Computed values

Compound & Space group & System & Functional & Remark & Result \\
\hline
CH adsorbate layer on the Si termination of C49-TiSi₂(021) (axis convention a < c < b) & - & supercell area of 1.36 nm² & rev-vdW-DF2 & the surface itself rearranges & work function (9.6 per nm²) 3.96 eV; mean Bader charge per adsorbate (9.6 per nm²) -1.77 e; work function (11.1 per nm²) 3.97 eV; mean Bader charge per adsorbate (11.1 per nm²) -1.76 e; work function (11.8 per nm²) 4.15 eV; mean Bader charge per adsorbate (11.8 per nm²) -1.74 e \\
Ru & P6₃/mmc & free-standing 0.7 nm thick (10-10) film, slab of 6 atomic layers cleaved to leave Ru 0.78 Å above the underlying plane on each face & PBEsol on rescaled r2SCAN geometries & this method missed its lab check on elements' work functions & work function 4.94 eV \\
MoSi₂ & I4/mmm & free-standing 0.78 nm thick (001) film, 6 atomic planes, both surfaces ending in Si 1.29 Å above the adjacent Mo plane as cut, ordered F overlayer adsorbed on the upper surface at a coverage of 9.7 atoms nm⁻² & PBEsol on rescaled r2SCAN geometries & this method missed its lab check on elements' work functions & work function (mean of the top and bottom faces) 5.38 eV \\
Ir & Fm3̄m & free-standing 1.09 nm thick (110) film, 8 atomic layers thick, top surface covered by an ordered nitrogen overlayer at 9.5 atoms nm⁻² & RPBE on rescaled r2SCAN geometries & this method missed its lab check on elements' work functions & work function (mean of the top and bottom faces) 5.03 eV \\
BH adlayer on the Mo(111) surface & - & supercell area of 1.2 nm² & rev-vdW-DF2 & at best metastable in rev-vdW-DF2; a forced packing, past saturation & work function (23.3 per nm²) 4.53 eV; mean Bader charge per adsorbate (23.3 per nm²) -0.25 e \\
RuAl & Pm3̄m & free-standing 0.63 nm thick (110) film, 3 atomic layers thick, top surface covered by an ordered nitrogen overlayer at 7.9 atoms nm⁻² & RPBE on rescaled r2SCAN geometries & this method missed its lab check on elements' work functions & work function (mean of the top and bottom faces) 5.07 eV \\
initially bare NiAl(110), after adsorbing 17.3 Br per nm² & - & 0.92 nm² cell & r2SCAN+rVV10 & a rebuilt layer, which a real surface needn't reach; this method missed its lab check on level shifts & work function 5.27 eV; change in work function from the unmodified surface 0.40 eV \\
WC & P6̄m2 & free-standing 0.6 nm diameter [2-1-10] nanowire, wire stoichiometry W₄C₄, 8 atoms in the 1D unit cell & r²SCAN & this method missed its lab check on elements' work functions & work function 4.80 eV \\